Simulation summary

Q: What does SevenNet-0+D3(BJ) (machine-learned potential) give for Na5HCl4 (#12)?
A: The incompressibility is 27 GPa.

Task: estimate the PET-OMat-S (machine-learned potential) result for Al6P5As (#21).
Answer: incompressibility 80 GPa

Q: What does rVV10 give for CoSeBr (#12) (remark: doubtful: it relaxed to a cell whose proportions differ from the given one's by over 8%)?
A: The incompressibility is 39 GPa.

Task: estimate the DFT-PBEsol result for SrMoF6 (Fm-3m).
Answer: incompressibility 52 GPa

Task: estimate the PET-OMat-S (machine-learned potential) result for ordered CsFe2Sb1.5P0.5 (#38).
Answer: incompressibility 31 GPa

Q: What does DFT-PBEsol give for NbRhCuIn (#216)?
A: The incompressibility is 186 GPa.

Task: estimate the DFT-r2SCAN result for TaWSiC3 (#8).
Answer: incompressibility 233 GPa

Q: What does DFT-PBEsol give for ScPdSi (#187)?
A: The incompressibility is 134 GPa.

Task: estimate the DFT (LDA) result for AtBr2Cl (#36).
Answer: incompressibility 22 GPa

Q: What does Stillinger-Weber (force field) give for Hg3S2Se (#156)?
A: The incompressibility is 62 GPa.

Task: estimate the PET-MAD-S 1.6 (machine-learned potential) result for BaPdAg2 (#166).
Answer: incompressibility 50 GPa

Task: estimate the PBEsol+D3 result for CsZnCdBO3Cl2 (#146).
Answer: incompressibility 31 GPa

Q: What does DFT-HSE06 give for CuZnBi (#216)?
A: The incompressibility is 69 GPa.

Task: estimate the MACE-MPA-0 (machine-learned potential) result for CsAlSe2 (#15).
Answer: incompressibility 15 GPa

Q: What does SevenNet-0 (machine-learned potential) give for 9R-BaGeO3 (R-3m)?
A: The incompressibility is 103 GPa.

Q: What does GAM give for Sc4Zr2Al2SiC (#139)?
A: The incompressibility is 102 GPa.